Computed values

crystal; case; functional; remark; result
gaseous Cr(CO)4(PH3); name: tetracarbonyl(phosphine)chromium; B2GP-PLYP-D3(BJ)//ωB97X-D3(BJ); "not checked against measurements; spin-contaminated"; vertical photodetachment energy of the anion 1.63 eV
gaseous Mo(PH3); name: (phosphine)molybdenum; CCSD(T)//ωB97X-D3(BJ); not checked against measurements; anion vertical detachment energy (anion consists of loosely bound fragments) 0.78 eV
gaseous SiF3(hmds); name: (bis(trimethylsilyl)amino)trifluorosilane; ωB97M-V//ωB97X-D3(BJ); "not checked against measurements; the ion is at best metastable"; vertical photodetachment energy of the anion 2.09 eV
gaseous V(SiH3)3; name: tris(silyl)vanadium; B2GP-PLYP-D3(BJ)//ωB97X-D3(BJ); not checked against measurements; VDE of the anion after isomerisation 3.31 eV
gaseous Mn(SiH3)(CO)5; name: pentacarbonyl(silyl)manganese; ωB97M-V//ωB97X-D3(BJ); "not checked against measurements; far from the other functionals"; vertical photodetachment energy of the anion 2.04 eV
gaseous Ni(NMe2)2; name: bis(dimethylamido)nickel; CCSD(T)//ωB97X-D3(BJ); not checked against measurements; vertical photodetachment energy of the anion 1.61 eV
gaseous Se(OiPr)2; name: diisopropoxoselenium; ωB97M-V//ωB97X-D3(BJ); "not checked against measurements; spin-contaminated"; vertical photodetachment energy of the anion 2.84 eV